{"formula": "monoclinic ZnGaInO4", "sg": "P2/m, #10", "case": "Al_Ga–O_i, Ga and Zn ordered in rows, charge 0, Cs symmetry, atom: the defect's Al, with 5 O as neighbours", "xc": "r2SCAN", "on-site force constant along the stiffest axis (all other atoms fixed) [eV/Å²]": 24.6, "on-site IFC (intermediate axis, other atoms fixed) [eV/Å²]": 22.6, "on-site force constant along the softest direction (all other atoms fixed) [eV/Å²]": 20.9}
{"formula": "low quartz (SiO2)", "case": "B_Si–C_O, charge 0, C1 symmetry, atom: the defect's C, with 1 O, 1 B and 1 Si as neighbours", "xc": "r2SCAN", "on-site force constant along the stiffest axis (all other atoms fixed) [eV/Å²]": 41.5, "on-site IFC (intermediate axis, other atoms fixed) [eV/Å²]": 36.7, "on-site force constant along the softest direction (all other atoms fixed) [eV/Å²]": 8.19}